Calculated properties

| compound | space group | system | method | remark | total spin magnetic moment of the cell [Bohr magnetons] | largest on-site spin moment [Bohr magnetons] |
|---|---|---|---|---|---|---|
| rhombohedral Mg1 Ni4 O8 | R-3m | N substitutional on O (N_O) (3-fold site), on 1 of 16 sublattice sites | DFT (PBEsol) | not the ground state | 2.999 | 1.421 |